Calculated properties

According to GGA-PBEsol, a neutral O vacancy (site 3 of 4) in Mg2V2O7 (C2/c) (44-atom cell) (remark: doubtful: the result may have an error that comes from the set-up or the analysis) has a largest spin moment on one atom of 0.884 μB. According to HSE, tetragonal YAgSe<sub>2</sub>(001) (No. 113) (8.6-Å-thick slab) has a computed band gap of 2.82 eV. At the SevenNet-l3i5+D3(BJ) (machine-learned potential) level, orthorhombic InGaAlN<sub>3</sub> (No. 44) shows a volume of 12.4 Å³/atom. According to DFT-LDA, a (100)-oriented slab of InP (thickness t ≈ 14 Å) has an electron affinity of 4.53 eV. According to r2SCAN+rVV10, Ni-site Ir (site 1 of 2) in rhombohedral Ni<sub>4</sub>ZnO<sub>8</sub> (No. 166) (1/8 substitution) (remark: not the ground state; doubtful: the cells may differ in a second way, such as a distortion that only some of them made, so their differences needn't come from the stated change) has a density of states within about 0.4 eV of the Fermi level of 0.244 states/eV per atom and a spin polarisation near the Fermi level of 28.36 %. At the DFT-LDA level, Si-site Bi in wurtzstannite Cu<sub>2</sub>ZnSiSe<sub>4</sub> (1/4 substitution) (remark: doubtful) shows a net spin moment of the cell of 0.000 μB and a largest spin moment on one atom of 0.000 μB. According to r2SCAN+D3(BJ), a neutral vacant Mg site (site 3 of 3) in monoclinic Mg<sub>5</sub>VO<sub>6</sub> (No. 12) (cell size N<sub>atoms</sub> = 36) has a net spin moment of the cell of 7 μB and a largest spin moment on one atom of 1.968 μB. At the GGA-PBEsol level, Au8Ge (I4/mmm) shows an energy of formation of 0.03 eV/atom.